crystal & space group & method & density of states within about 0.2 eV of the Fermi energy [states/eV per atom] & Fermi velocity averaged over the Fermi surface [10⁵ m/s] \\
\hline
gamma-TiCu & P4/nmm & PBEsol & 0.602 & 3.928 \\